We ran ωB97X-D3(BJ) on an intermediate of the gas-phase ligand exchange Co(Me-amd)2 + AlH3 → CoH(Me-amd) + AlH2(Me-amd) (quartet, with both the old and the new bonds; Me-amd: N,N'-dimethylacetamidinate) and found that its Al-N distance (bond that the reaction forms) is 1.88 Å and its Al-N Mayer bond order (bond that the reaction forms) is 0.80.